{"compound": "atomic C adlayer on Ir(211)", "system": "lateral cell area: 1.09 nm²", "method": "rev-vdW-DF2", "remark": "the surface itself rearranges; lies above a mixture of thinner and denser layers in rev-vdW-DF2", "mean reaction energy per adsorbate for forming the adlayer from CH4(g) and H2(g), at 9.1 nm⁻² [eV]": 1.83}
{"compound": "an adlayer of NH2 on Ni/Si-terminated NiSi(111)", "system": "1.16 nm² cell", "method": "r²SCAN+rVV10//rev-vdW-DF2", "remark": "not checked against measurements; the surface itself rearranges", "mean reaction energy per adsorbate for forming the adlayer from NH3(g) and H2(g), at 12.1 nm⁻² [eV]": -0.48}
{"compound": "CH3C/Ru(10-11)", "system": "lateral cell area: 0.93 nm²", "method": "optB88-vdW//rev-vdW-DF2", "mean reaction energy per adsorbate for forming the adlayer from CH4(g) and H2(g), at 1.1 nm⁻² [eV]": 0.52, "mean reaction energy per adsorbate for forming the adlayer from CH4(g) and H2(g), at 3.2 nm⁻² [eV]": 0.57, "mean reaction energy per adsorbate for forming the adlayer from CH4(g) and H2(g), at 4.3 nm⁻² [eV]": 0.65, "mean reaction energy per adsorbate for forming the adlayer from CH4(g) and H2(g), at 5.4 nm⁻² [eV]": 0.72, "mean reaction energy per adsorbate for forming the adlayer from CH4(g) and H2(g), at 6.5 nm⁻² [eV]": 0.77, "mean reaction energy per adsorbate for forming the adlayer from CH4(g) and H2(g), at 7.6 nm⁻² [eV]": 0.83}
{"compound": "an adlayer of atomic N on Si-terminated ZrSi2(021) (axes c < a < b)", "system": "0.92 nm² cell", "method": "r²SCAN+rVV10//rev-vdW-DF2", "remark": "not checked against measurements; the surface itself rearranges", "mean energy of formation per adsorbate from N2(g) at 17.5 per nm² [eV]": -1.23, "mean energy of formation per adsorbate from N2(g) at 18.6 per nm² [eV]": -1.23}
{"compound": "atomic P adlayer on Mo(110)", "system": "lateral cell area: 1.12 nm²", "method": "RPBE//rev-vdW-DF2", "remark": "at best metastable in rev-vdW-DF2; a forced packing, past saturation", "mean reaction energy per adsorbate for forming the adlayer from PH3(g) and H2(g), at 17.8 nm⁻² [eV]": -0.51}
{"compound": "adlayer of Cp on Sc/Si-terminated ScSi(010) (axes c < a < b)", "system": "lateral cell area: 1.16 nm²", "method": "r²SCAN+rVV10//rev-vdW-DF2", "remark": "not checked against measurements", "mean reaction energy per adsorbate for forming the adlayer from CH4(g) and H2(g), at 0.9 nm⁻² [eV]": 4.65, "mean reaction energy per adsorbate for forming the adlayer from CH4(g) and H2(g), at 1.7 nm⁻² [eV]": 4.65, "mean reaction energy per adsorbate for forming the adlayer from CH4(g) and H2(g), at 2.6 nm⁻² [eV]": 4.75, "mean reaction energy per adsorbate for forming the adlayer from CH4(g) and H2(g), at 3.4 nm⁻² [eV]": 4.81, "mean reaction energy per adsorbate for forming the adlayer from CH4(g) and H2(g), at 4.3 nm⁻² [eV]": 5.35, "mean reaction energy per adsorbate for forming the adlayer from CH4(g) and H2(g), at 5.2 nm⁻² [eV]": 5.67}
{"compound": "an adlayer of atomic F on Si-terminated Mo3Si(110)", "system": "1.35 nm² cell", "method": "RPBE//rev-vdW-DF2", "remark": "not checked against measurements; the surface itself rearranges; may be far too high, as forms that rebuild the surface were set aside", "mean energy of formation per adsorbate from F2(g) at 17.7 per nm² [eV]": -3.19, "mean energy of formation per adsorbate from F2(g) at 19.2 per nm² [eV]": -3.11}
{"compound": "CHC* adlayer on Mo–Si-terminated tetragonal MoSi2(110)", "system": "lateral cell area: 1.25 nm²", "method": "r²SCAN+rVV10//rev-vdW-DF2", "remark": "not checked against measurements", "mean reaction energy per adsorbate for forming the adlayer from CH4(g) and H2(g), at 0.8 nm⁻² [eV]": 2.93, "mean reaction energy per adsorbate for forming the adlayer from CH4(g) and H2(g), at 3.2 nm⁻² [eV]": 3.22}
{"compound": "NH2/Pt(111)", "system": "lateral cell area: 1.29 nm²", "method": "rev-vdW-DF2", "remark": "a forced packing, past saturation; the thin slab's top layer has slid", "mean reaction energy per adsorbate for forming the adlayer from NH3(g) and H2(g), at 14.8 nm⁻² [eV]": 1.14}
{"compound": "an adlayer of Me-amd on Al/Sc-terminated Al3Sc(111)", "system": "2.03 nm² cell, Me-amd: N,N'-dimethylacetamidinate", "method": "rev-vdW-DF2", "remark": "not checked against measurements", "average formation energy per adsorbate at a coverage of 3.4 nm⁻², relative to gas-phase CH4, NH3 and H2 [eV]": 3.14, "average formation energy per adsorbate at a coverage of 3.9 nm⁻², relative to gas-phase CH4, NH3 and H2 [eV]": 3.48}
{"compound": "adlayer of atomic Si on Si-terminated C49-TiSi2(021) (axes a < c < b)", "system": "lateral cell area: 1.36 nm²", "method": "r²SCAN+rVV10//rev-vdW-DF2", "remark": "not checked against measurements; lies above a mixture of thinner and denser layers in rev-vdW-DF2", "mean reaction energy per adsorbate for forming the adlayer from SiH4(g) and H2(g), at 5.9 nm⁻² [eV]": -0.25, "mean reaction energy per adsorbate for forming the adlayer from SiH4(g) and H2(g), at 7.4 nm⁻² [eV]": -0.18, "mean reaction energy per adsorbate for forming the adlayer from SiH4(g) and H2(g), at 9.6 nm⁻² [eV]": -0.14, "mean reaction energy per adsorbate for forming the adlayer from SiH4(g) and H2(g), at 11.1 nm⁻² [eV]": -0.12}
{"compound": "an adlayer of Al(CH3) on Al-terminated θ-CuAl2(001)", "system": "1.46 nm² cell", "method": "rev-vdW-DF2", "remark": "not checked against measurements", "mean energy of formation per adsorbate from Al(s), CH4(g) and H2(g) at 0.7 per nm² [eV]": 0.43, "mean energy of formation per adsorbate from Al(s), CH4(g) and H2(g) at 9.6 per nm² [eV]": 0.44}
{"compound": "TiN(100) slab with N/Ti termination and a NH2 adsorbate layer", "system": "lateral cell area: 1.07 nm²", "method": "r²SCAN+rVV10//rev-vdW-DF2", "remark": "not checked against measurements; the surface itself rearranges; at best metastable in rev-vdW-DF2; a forced packing, past saturation", "mean reaction energy per adsorbate for forming the adlayer from NH3(g) and H2(g), at 13.0 nm⁻² [eV]": 0.02}
{"compound": "atomic nickel adsorbed as a layer on Al/Ni-terminated NiAl(110)", "system": "lateral cell area: 0.94 nm²", "method": "optB88-vdW//rev-vdW-DF2", "remark": "not checked against measurements", "average formation energy per adsorbate at a coverage of 1.1 nm⁻², relative to bulk Ni [eV]": 0.92, "average formation energy per adsorbate at a coverage of 17.0 nm⁻², relative to bulk Ni [eV]": 0.16, "average formation energy per adsorbate at a coverage of 19.2 nm⁻², relative to bulk Ni [eV]": 0.22}
{"compound": "an adlayer of CN on Ni(111)", "system": "0.85 nm² cell", "method": "RPBE//rev-vdW-DF2", "remark": "not checked against measurements; the surface itself rearranges", "average formation energy per adsorbate at a coverage of 5.9 nm⁻², relative to gas-phase CH4, NH3 and H2 [eV]": 2.93, "average formation energy per adsorbate at a coverage of 7.1 nm⁻², relative to gas-phase CH4, NH3 and H2 [eV]": 3.01}
{"compound": "atomic Cl adlayer on Mo/N-terminated β-Mo2N(001)", "system": "lateral cell area: 1.08 nm²", "method": "optB88-vdW//rev-vdW-DF2", "remark": "not checked against measurements", "mean energy of formation per adsorbate from Cl2(g) at 10.2 per nm² [eV]": -2.23, "mean energy of formation per adsorbate from Cl2(g) at 11.1 per nm² [eV]": -2.12}
{"compound": "I adlayer on the Al-terminated Ni2Al3(10-11) surface", "system": "lateral cell area: 1.21 nm²", "method": "RPBE//rev-vdW-DF2", "remark": "not checked against measurements", "mean energy of formation per adsorbate from I2(g) at 0.8 per nm² [eV]": -1.95, "mean energy of formation per adsorbate from I2(g) at 1.7 per nm² [eV]": -1.96, "mean energy of formation per adsorbate from I2(g) at 2.5 per nm² [eV]": -1.87, "mean energy of formation per adsorbate from I2(g) at 3.3 per nm² [eV]": -1.81, "mean energy of formation per adsorbate from I2(g) at 4.1 per nm² [eV]": -1.70, "mean energy of formation per adsorbate from I2(g) at 5.0 per nm² [eV]": -1.58}
{"compound": "adlayer of Cp on Si-terminated tetragonal WSi2(112)", "system": "lateral cell area: 1.66 nm²", "method": "rev-vdW-DF2", "remark": "not checked against measurements; the surface itself rearranges; at best metastable in rev-vdW-DF2; a forced packing, past saturation", "mean reaction energy per adsorbate for forming the adlayer from CH4(g) and H2(g), at 5.4 nm⁻² [eV]": 5.89}
{"compound": "NH(ads) on RuSi(110) (CsCl structure type), mixed Ru–Si termination", "system": "lateral cell area: 0.97 nm²", "method": "RPBE//rev-vdW-DF2", "remark": "not checked against measurements; lies above a mixture of thinner and denser layers in rev-vdW-DF2", "mean reaction energy per adsorbate for forming the adlayer from NH3(g) and H2(g), at 6.2 nm⁻² [eV]": 0.53, "mean reaction energy per adsorbate for forming the adlayer from NH3(g) and H2(g), at 8.2 nm⁻² [eV]": 0.55}
{"compound": "adlayer of Me-amd on Si-terminated CoSi2(111)", "system": "1.49 nm² cell, Me-amd: N,N'-dimethylacetamidinate", "method": "r²SCAN+rVV10//rev-vdW-DF2", "remark": "not checked against measurements; the surface itself rearranges; the thin slab's top layer has slid", "average formation energy per adsorbate at a coverage of 4.0 nm⁻², relative to gas-phase CH4, NH3 and H2 [eV]": 4.04}
{"compound": "CN/Cu(111)", "system": "lateral cell area: 0.9 nm²", "method": "optB88-vdW//rev-vdW-DF2", "remark": "the surface itself rearranges", "average formation energy per adsorbate at a coverage of 7.8 nm⁻², relative to gas-phase CH4, NH3 and H2 [eV]": 2.82}
{"compound": "adlayer of TiCp on Al-terminated γ-TiAl(110)", "system": "lateral cell area: 1.37 nm²", "method": "RPBE//rev-vdW-DF2", "remark": "not checked against measurements; at best metastable in rev-vdW-DF2; a forced packing, past saturation", "mean energy of formation per adsorbate from Ti(s), CH4(g) and H2(g) at 5.8 per nm² [eV]": 7.08}
{"compound": "an adlayer of C2H5 on Al-terminated Al3Ti(110)", "system": "1.4 nm² cell", "method": "RPBE//rev-vdW-DF2", "remark": "not checked against measurements; the surface itself rearranges; at best metastable in rev-vdW-DF2; may be far too high, as forms that rebuild the surface were set aside", "mean reaction energy per adsorbate for forming the adlayer from CH4(g) and H2(g), at 7.1 nm⁻² [eV]": 2.19, "mean reaction energy per adsorbate for forming the adlayer from CH4(g) and H2(g), at 10.0 nm⁻² [eV]": 3.12}
{"compound": "C2H5 adlayer on Al-terminated Al3Ta(110)", "system": "lateral cell area: 1.4 nm²", "method": "RPBE//rev-vdW-DF2", "remark": "not checked against measurements; the surface itself rearranges; at best metastable in rev-vdW-DF2; may be far too high, as forms that rebuild the surface were set aside", "mean reaction energy per adsorbate for forming the adlayer from CH4(g) and H2(g), at 9.3 nm⁻² [eV]": 2.84}
{"compound": "CoAl(110) slab with Al/Co termination and a CN adsorbate layer", "system": "lateral cell area: 0.91 nm²", "method": "RPBE//rev-vdW-DF2", "remark": "not checked against measurements; may be far too high, as forms that rebuild the surface were set aside", "average formation energy per adsorbate at a coverage of 12.1 nm⁻², relative to gas-phase CH4, NH3 and H2 [eV]": 3.67}
{"compound": "an adlayer of N(CH3)2 on Al/Ir-terminated IrAl(110)", "system": "1.02 nm² cell", "method": "rev-vdW-DF2", "remark": "not checked against measurements; the surface itself rearranges; a forced packing, past saturation", "average formation energy per adsorbate at a coverage of 6.8 nm⁻², relative to gas-phase CH4, NH3 and H2 [eV]": 2.48, "average formation energy per adsorbate at a coverage of 7.8 nm⁻², relative to gas-phase CH4, NH3 and H2 [eV]": 3.11}
{"compound": "an adlayer of C2H5 on Al-terminated RuAl(100)", "system": "1.07 nm² cell", "method": "RPBE//rev-vdW-DF2", "remark": "not checked against measurements; a forced packing, past saturation", "mean reaction energy per adsorbate for forming the adlayer from CH4(g) and H2(g), at 10.2 nm⁻² [eV]": 2.94, "mean reaction energy per adsorbate for forming the adlayer from CH4(g) and H2(g), at 11.2 nm⁻² [eV]": 3.37}
{"compound": "layer of N adatoms on Si-terminated IrSi (011) (axes b < a < c)", "system": "lateral cell area: 1.57 nm²", "method": "rev-vdW-DF2", "remark": "not checked against measurements; the surface itself rearranges", "mean energy of formation per adsorbate from N2(g) at 7.6 per nm² [eV]": 0.61}
{"compound": "layer of adsorbed SiH on Si-terminated HfSi(210) (lattice parameters b < c < a)", "system": "lateral cell area: 1.07 nm²", "method": "optB88-vdW//rev-vdW-DF2", "remark": "not checked against measurements", "mean reaction energy per adsorbate for forming the adlayer from SiH4(g) and H2(g), at 14.0 nm⁻² [eV]": -0.10, "mean reaction energy per adsorbate for forming the adlayer from SiH4(g) and H2(g), at 15.0 nm⁻² [eV]": -0.02}
{"compound": "C adlayer on the Si-terminated NiSi2(111) surface", "system": "lateral cell area: 1.15 nm²", "method": "optB88-vdW//rev-vdW-DF2", "remark": "not checked against measurements; the surface itself rearranges", "mean reaction energy per adsorbate for forming the adlayer from CH4(g) and H2(g), at 8.7 nm⁻² [eV]": 2.33, "mean reaction energy per adsorbate for forming the adlayer from CH4(g) and H2(g), at 9.5 nm⁻² [eV]": 2.35, "mean reaction energy per adsorbate for forming the adlayer from CH4(g) and H2(g), at 10.4 nm⁻² [eV]": 2.41}
{"compound": "an adlayer of atomic N on Si-terminated NbSi2(10-12)", "system": "1.53 nm² cell", "method": "r²SCAN+rVV10//rev-vdW-DF2", "remark": "not checked against measurements; the surface itself rearranges", "mean energy of formation per adsorbate from N2(g) at 2.0 per nm² [eV]": -1.26, "mean energy of formation per adsorbate from N2(g) at 3.9 per nm² [eV]": -1.16, "mean energy of formation per adsorbate from N2(g) at 5.9 per nm² [eV]": -1.08, "mean energy of formation per adsorbate from N2(g) at 11.7 per nm² [eV]": -0.94}
{"compound": "an adlayer of SiH on Rh(111)", "system": "1.01 nm² cell", "method": "optB88-vdW//rev-vdW-DF2", "mean reaction energy per adsorbate for forming the adlayer from SiH4(g) and H2(g), at 1.0 nm⁻² [eV]": -1.73, "mean reaction energy per adsorbate for forming the adlayer from SiH4(g) and H2(g), at 4.0 nm⁻² [eV]": -1.75, "mean reaction energy per adsorbate for forming the adlayer from SiH4(g) and H2(g), at 6.0 nm⁻² [eV]": -1.75, "mean reaction energy per adsorbate for forming the adlayer from SiH4(g) and H2(g), at 7.9 nm⁻² [eV]": -1.71, "mean reaction energy per adsorbate for forming the adlayer from SiH4(g) and H2(g), at 9.9 nm⁻² [eV]": -1.56, "mean reaction energy per adsorbate for forming the adlayer from SiH4(g) and H2(g), at 12.9 nm⁻² [eV]": -1.22}